Calculated properties

Calculations on C4H5F2NO2 (P21/c) (at 4.5 GPa) with rVV10 (remark: doubtful) yield a hole mass (harmonic mean over directions) of 7.300 m_e.
Calculations on Nb2MnPt9 (P4/mmm) with PBEsol yield a lattice constant a of 3.938 Å, a lattice constant c of 11.75 Å, a density of 18.19 g/cm³ and a mean distance to the nearest neighbour of 2.740 Å.
Calculations on TiNiPb (F-43m) (keeping the TiPtPb lattice) with r2SCAN yield a bulk modulus of 59 GPa.
Calculations on ZnCu2Al2Se6 (P1) with PET-OMat-S (machine-learned potential) yield a volume of 23.4 Å³/atom.
Calculations on Sc4RuCo (P4/mmm) with PBEsol+DMFT yield a largest lasting moment of a d shell in the paramagnet of 0.440 μB, a largest instantaneous moment of a d shell of 1.452 μB and a mass enhancement of the quasiparticles of 1.347.
With rSCAN, we obtain for ordered Sn0.5Ge2.5Pb (Pmm2) a volume of 28.9 Å³/atom.
Calculations on IrPd2Ge4 (P-1) with PET-MAD-S 1.6 (machine-learned potential) yield a shear modulus (Hill average) of 51.61 GPa, a Young's modulus (Hill average) of 135.2 GPa, a Poisson's ratio (Hill average) of 0.309, a longitudinal speed of sound in a polycrystal of 4.383 km/s, a transverse speed of sound in a polycrystal of 2.303 km/s and an elastic Debye temperature of 298.5 K.
With PBEsol, we obtain for CsCuSe (P63/mmc) an electron effective mass of 0.08 m_e.
With PET-OMat-S (machine-learned potential), we obtain for TiTaMo4 (Cmmm) a volume of 16.2 Å³/atom.
Calculations on CaBe2Ge2-type YIr2Si2 (+2.4% uniaxial strain parallel to [001]) with PBEsol yield a density of states within about 0.2 eV of the Fermi level of 0.536 states/eV per atom, an energy relative to the unstrained cell of 4.982 meV/atom and a uniaxial stress, positive in tension of 4.180 GPa.
With LDA, we obtain for YScZnIn (P-43m) a density of states within about 0.4 eV of the Fermi level of 0.712 states/eV per atom.
Calculations on ordered W0.5Mo0.5Se0.75Te1.25 (P3m1) (-3% equibiaxial strain in (0001)) with r²SCAN+rVV10 yield a lattice constant a of 3.351 Å, a lattice constant c of 28.00 Å, a density of 8.747 g/cm³, a mean distance to the nearest neighbour of 2.616 Å, a shortest distance from W to its first shell of neighbours of 2.535 Å and a longest distance from W to its first shell of neighbours of 2.706 Å.